* Ti3Rh2In3 in No. 189, r2SCAN-relaxed structure: HSE06 + Boltzmann transport with a constant mean free path (remark: the same calculation in r2SCAN missed its lab check; a component's sign depends on the scattering that is assumed; so anisotropic that a polycrystal's value can lie far from the mean) weak-field ordinary Hall coefficient at 295 K with the magnetic field along the a axis -2.67 ×10⁻¹⁰ m³/C, ordinary weak-field Hall coefficient at 295 K with the field along the c axis (negative for electron-like carriers) -19.7 ×10⁻¹⁰ m³/C, ordinary ⟨R_H⟩ (295 K, B → 0, orientation average) -8.36 ×10⁻¹⁰ m³/C